Simulation summary

diamond cubic Si (space group Fd-3m), In on Si's site next to Zn on Si's site, charge 0, spin 1/2, about Cs symmetry, nucleus: Si with 4 Si at 2.35 to 2.36 Å, 3.79 Å from the atom with the most spin, mean of 2 alike
functional: DD-PBE0 on HSE06 geometries
remark: the cell is far too small for this state
spin density integrated over the atom's Voronoi cell: 0.019 electrons

4H-SiC, V$_{\mathrm{Si}}$-P$_{\mathrm{Si}}$, 4H polytype, charge 0, spin 3/2, on the hexagonal site of Si and the quasi-cubic site of Si, about Cs symmetry, nucleus: Si with 4 C at 1.84 to 1.91 Å, 1.84 Å from the atom with the most spin, mean of 2 alike
functional: r2SCAN on HSE06 geometries
spin density integrated over the atom's Voronoi cell: 0.008 electrons